DFT results

r2SCAN ΔSCF on r2SCAN+rVV10 geometries predicts that an Al atom (bonded to 3 N, and to O of the surface) of intact adsorbed Al(NMe2)3 on amorphous Al2O3 with 7.2 OH groups/nm² (at a coverage of 0.90/nm²) (remark: its lab check passed, but had no case like this; one small patch, and a learned potential made the glass; the surface is metastable, as it has a lower form; at best metastable, as a reacted form is lower; a bond of the surface opens) has an E_B(Al 2p3/2) − E_B(substrate Al 2p3/2) of -0.33 eV, an Al 2p3/2 initial-state shift vs. the substrate line of -0.35 eV and a core-hole screening contribution to the Al 2p3/2 BE shift relative to the substrate signal of 0.02 eV. r2SCAN ΔSCF on r2SCAN+rVV10 geometries gives a surface Al atom (bonded to 6 Ni and 4 Al, and to F of the adsorbate; 0.1 Å above the adsorbate-free surface's top heavy atom; Al-Ni 2.46 to 2.65 Å, Al-Al 2.75 to 2.99 Å, Al-adsorbate F 1.87 Å; one of 2 alike) beside reacted SF6 (split into F3S (on Ni) and 3 × F (on Al)) on bare NiAl(110) (coverage 1.08 per nm²) (remark: its lab check passed, but had no case like this; other products may be lower) an E_B(Al 2p3/2) − E_B(substrate Al 2p3/2) of 0.48 eV, an Al 2p3/2 initial-state shift vs. the substrate line of 0.61 eV and a core-hole screening contribution to the Al 2p3/2 BE shift relative to the substrate signal of -0.13 eV.